formula  system  method  remark  peak total electron-impact ionisation cross-section [Å²]  electron ionization (EI) cross-section peak energy [eV]
gaseous AuS  name: gold monosulfide  binary-encounter-Bethe (BEB) theory on Hartree-Fock orbitals with an ωB97M-V threshold  not checked against measurements; Hartree-Fock's electronic state may differ from DFT's  9.54  68